Simulation summary

With r2SCAN with half a core hole, we obtain for an O atom (neighbours Ga at 1.84 Å (which has 4 O), Zn at 1.99 Å (4 O), Zn at 2.05 Å (4 O), Zn at 2.10 Å (4 O)) in amorphous InGaZnO4 (cooled at 3 K/ps) (defect-free, quenched sample 3, 1 eV broadening, energy scale calibrated to ZnO's measured peak) (remark: not checked against measurements; a learned potential made the glass) an O K-edge σ_abs at peak 1 of 3 of 1.20 Mb, an absolute height of the 2nd of 3 peaks in the oxygen K-edge absorption spectrum of 1.15 Mb and an oxygen K-edge X-ray absorption cross section at peak 3 of 3 of 0.61 Mb.